compound & case & method & remark & result \\
\hline
Nb-substituted BaZrO3 perovskite (2 Nb replacing Zr, 1 Ba vacancy, 8-f.u. cell) & most favorable arrangement found, cell and ions relaxed, space group R-3m, referred to pseudo-cubic axes a ≤ b ≤ c & PBEsol on r2SCAN+rVV10 geometries & not checked against measurements & mean Born effective charge of Ba along a 2.72 e; mean Born effective charge of Ba along b 2.72 e; mean Born effective charge of Ba along c 2.72 e; mean Born effective charge of Zr along a 6.42 e; mean Born effective charge of Zr along b 6.42 e; mean Born effective charge of Zr along c 6.42 e \\
(Na, Ta) co-substituted perovskite BaTiO3 (4 Na on Ba sites and 4 Ta on Ti sites per 8 formula units) & one SQS realization, cell and ions fully relaxed at 0 GPa, Cc, axes apc ≤ bpc ≤ cpc & PBEsol on r2SCAN+rVV10 geometries & not checked against measurements & mean Born effective charge of Ba along a 2.71 e; mean Born effective charge of Ba along b 2.69 e; mean Born effective charge of Ba along c 2.69 e; mean Born effective charge of Na along a 1.16 e; mean Born effective charge of Na along b 1.18 e; mean Born effective charge of Na along c 1.18 e \\